Computed values

[CCSD(T) with measured sublimation enthalpies] reaction WOCl4(g) + 2 Zn(C2H5)2(g) → W(s) + 2 ZnCl2(g) + 3/2 C2H4(g) + 2 C2H6(g) + CO(g) + H2(g): reaction enthalpy at 298 K = -1.33 eV
[CCSD(T) with measured sublimation enthalpies and rev-vdW-DF2's formation energy of the solid] reaction NiCp(NO)(g) + 1/3 Si3H8(g) → NiSi(s) + 2/3 CpH(g) + 1/6 CH2CHCCH(g) + CO(g) + NH3(g): reaction enthalpy at 298 K = -3.12 eV
[ωB97M(2) with measured sublimation enthalpies] reaction NiCl2(g) + SiH(CH3)3(g) → Ni(s) + SiCl(CH3)3(g) + HCl(g) (remark: the same calculation in ωB97M-V missed its lab check): reaction enthalpy at 298 K = -2.08 eV
[ωB97M(2) with measured sublimation enthalpies] MoF6 + Si2H6 reaction MoF6(g) + 3/2 Si2H6(g) → Mo(s) + 3 SiF2(g) + 9/2 H2(g) (remark: the same calculation in ωB97M-V missed its lab check): reaction enthalpy at 298 K = -3.83 eV
[CCSD(T) with measured sublimation enthalpies and rev-vdW-DF2's formation energy of the solid] reaction Ti(N(CH3)2)3Cp(g) + SiCl4(g) → TiSi(s) + 4 C2H4(g) + 3 HCN(g) + 4 HCl(g): reaction enthalpy at 298 K = 9.20 eV
[CCSD(T) with measured sublimation enthalpies] reaction Ir(EtCp)(chd)(g) → Ir(s) + cyclo[C(CHCH3)CHCHCHCH](g) + C6H6(g) + 3/2 H2(g), chd: 1,3-cyclohexadiene: reaction enthalpy at 298 K = 0.95 eV
[ωB97M-V with measured sublimation enthalpies] reaction Cu(hfac)(vtms)(g) + 7/2 N2O(g) → Cu(s) + vtms(g) + 5/4 CF4(g) + 7/4 CO2(g) + 2 CO(g) + 7/2 N2(g) + HF(g), hfac: hexafluoroacetylacetonate, vtms: vinyltrimethylsilane, SiC5H12 (remark: this method missed its lab check): reaction enthalpy at 298 K = -10.68 eV
[ωB97M-V with measured sublimation enthalpies] reaction PtF6(g) + 3/2 (CH3)2NNH2(g) → Pt(s) + CH3NCH2(g) + HCN(g) + 1/2 N2(g) + 6 HF(g) (remark: this method missed its lab check): reaction enthalpy at 298 K = -10.01 eV
[ωB97M-V with measured sublimation enthalpies] the reaction Co(tmeda)Cl2(g) + 2/3 NH3(g) → Co(s) + CH3N(CH3)CHCHN(CH3)CH3(g) + H2(g) + 1/3 N2(g) + 2 HCl(g), tmeda: tetramethylethylenediamine (remark: this method missed its lab check): reaction enthalpy at 298 K = 2.76 eV
[ωB97M(2) with measured sublimation enthalpies and rev-vdW-DF2's formation energy of the solid] reaction 2 Ni(PF3)4(g) + 27 [Al(CH3)2Cl]2(g) + 57/2 H2(g) → Ni2Al3(s) + 24 Al(CH3)2F(g) + 27 Al(CH3)Cl2(g) + 33 CH4(g) + 8 PH3(g) (remark: the same calculation in ωB97M-V missed its lab check): reaction enthalpy at 298 K = 1.98 eV
[ωB97M-V with measured sublimation enthalpies and rev-vdW-DF2's formation energy of the solid] the reaction Ti(N(CH3)2)3Cp(g) + 2 SiH3N(CH3)2(g) → TiSi2(s) + CpH(g) + 5 CH3NCH2(g) + 5 H2(g) (remark: this method missed its lab check): reaction enthalpy at 298 K = 5.67 eV
[ωB97M(2) with measured sublimation enthalpies and rev-vdW-DF2's formation energy of the solid] reaction Cu(hfac)(cod)(g) + 3/2 [Al(CH3)2Cl]2(g) + 10 H2(g) → CuAl(s) + 2 Al(CH3)3(g) + cod(g) + CH3CCH(g) + C2H4(g) + 3 HCl(g) + 2 H2O(g) + 6 HF(g), cod: 1,5-cyclooctadiene, hfac: hexafluoroacetylacetonate (remark: the same calculation in ωB97M-V missed its lab check): reaction enthalpy at 298 K = 2.86 eV